gas-phase reaction Ge(tBu)4 → Ge(tBu)3 + tBu | PBE0-D3(BJ) | Ge-C distance to the leaving ligand in the reactant 2.036 Å | total Wiberg-Mayer bond order to the leaving ligand 0.84 | relaxed force constant of the bond that breaks 184 N/m | Bader charge on the leaving ligand in the reactant -0.35 e | electronic dissociation energy to unrelaxed fragments 320 kJ/mol
gas-phase reaction GeMe3(NMe2) → GeMe2(NMe2) + Me | PBE0-D3(BJ) | Ge-C distance to the leaving ligand in the reactant 1.956 Å | total Wiberg-Mayer bond order to the leaving ligand 0.87 | relaxed force constant of the bond that breaks 248 N/m | Bader charge on the leaving ligand in the reactant -0.40 e | electronic dissociation energy to unrelaxed fragments 362 kJ/mol
gas-phase reaction GeH3(iPr) → GeH3 + iPr | PBE0-D3(BJ) | Ge-C distance to the leaving ligand in the reactant 1.962 Å | total Wiberg-Mayer bond order to the leaving ligand 0.92 | relaxed force constant of the bond that breaks 244 N/m | Bader charge on the leaving ligand in the reactant -0.32 e | electronic dissociation energy to unrelaxed fragments 335 kJ/mol
gas-phase reaction GeMe3(iPr) → GeMe3 + iPr | PBE0-D3(BJ) | Ge-C distance to the leaving ligand in the reactant 1.971 Å | total Wiberg-Mayer bond order to the leaving ligand 0.86 | relaxed force constant of the bond that breaks 240 N/m | Bader charge on the leaving ligand in the reactant -0.38 e | electronic dissociation energy to unrelaxed fragments 342 kJ/mol
gas-phase reaction GeMe3Br → GeMe2Br + Me | PBE0-D3(BJ) | Ge-C distance to the leaving ligand in the reactant 1.940 Å | total Wiberg-Mayer bond order to the leaving ligand 0.91 | relaxed force constant of the bond that breaks 265 N/m | Bader charge on the leaving ligand in the reactant -0.35 e | electronic dissociation energy to unrelaxed fragments 370 kJ/mol
gas-phase reaction GeH3(CF3) → GeH3 + CF3 | PBE0-D3(BJ) | Ge-C distance to the leaving ligand in the reactant 2.000 Å | total Wiberg-Mayer bond order to the leaving ligand 0.85 | relaxed force constant of the bond that breaks 236 N/m | Bader charge on the leaving ligand in the reactant -0.47 e | electronic dissociation energy to unrelaxed fragments 331 kJ/mol
the gas-phase reaction GeMe3(CF3) → GeMe2(CF3) + Me | PBE0-D3(BJ) | Ge-C distance to the leaving ligand in the reactant 1.941 Å | total Wiberg-Mayer bond order to the leaving ligand 0.93 | relaxed force constant of the bond that breaks 266 N/m | Bader charge on the leaving ligand in the reactant -0.36 e | electronic dissociation energy to unrelaxed fragments 381 kJ/mol
gas-phase reaction Ge(iBu)4 → Ge(iBu)3 + iBu | PBE0-D3(BJ) | Ge-C distance to the leaving ligand in the reactant 1.971 Å | total Wiberg-Mayer bond order to the leaving ligand 0.90 | relaxed force constant of the bond that breaks 238 N/m | Bader charge on the leaving ligand in the reactant -0.39 e | electronic dissociation energy to unrelaxed fragments 365 kJ/mol
gas-phase reaction GeMe3(OH) → GeMe2(OH) + Me | PBE0-D3(BJ) | Ge-C distance to the leaving ligand in the reactant 1.946 Å | total Wiberg-Mayer bond order to the leaving ligand 0.88 | relaxed force constant of the bond that breaks 259 N/m | Bader charge on the leaving ligand in the reactant -0.39 e | electronic dissociation energy to unrelaxed fragments 374 kJ/mol